InScSe2 (I4/mcm) (on the lattice of InGaSe2) was studied in LDA, where its mean distance to the closest neighbouring atom equals 2.673 Å and its mean distance d_avg of the 4 nearest atoms from the Sc site equals 2.528 Å.
Within PBEsol, AlZnMn₂ (P4/mmm, tetragonal) (sheared by +0.75% between the [110] and [001] axes) is found to have a mean distance to the closest neighbouring atom of 2.577 Å, a minimum first-shell coordination distance d_min of Mn of 2.576 Å and a longest Mn bond length in the first coordination shell of 2.711 Å.